Simulation summary

(010)-oriented Au2 O3 surface in Fdd2, 9.6 Å slab / DFT-r2SCAN / ionization energy 6.72 eV
(11-20)-oriented ordered In<sub>0.5</sub>Ga<sub>0.5</sub>Sb surface in P3m1, 6.7 Å slab / DFT-HSE06 / ionization energy 5.27 eV